crystal, system, functional, remark, isotropic ¹⁷O hyperfine coupling [MHz], principal ¹⁷O hyperfine value (smallest in size) [MHz], principal ¹⁷O hyperfine value (middle in size) [MHz], principal ¹⁷O hyperfine value (largest in size) [MHz]
low-density non-crystalline InGaZnO4 (mass density 5.24 g/cm³), "O atom (neighbours Ga at 1.87 Å (which has 4 O), Ga at 1.87 Å (4 O), In at 2.20 Å (3 O); 3.92 Å from the defect) at an O vacancy holding one H (charge 0; as H on metal; the missing O was bonded to 1 In and 2 Zn; nearest metals Zn at 1.6 Å, Zn at 2.0 Å, In at 2.1 Å, Zn at 3.8 Å and In at 4.0 Å)", HSE06 on r2SCAN geometries, not checked against measurements; a learned potential made the glass; it may ionize in a larger cell; this form is never the stable one in HSE06, -120, -112, -112, -137